Calculated properties

According to r2SCAN meta-GGA, interstitial O at the Σ11 (113)[1-10] symmetric tilt grain boundary in fluorite NiSi2 (most stable interstitial site that displaces no host atom, one solute atom per 0.72 nm²) (remark: not checked against measurements; it's nearly two separate defects in one place) has a segregation energy from an interstitial site in bulk NiSi2 (negative if bound) of -1.76 eV.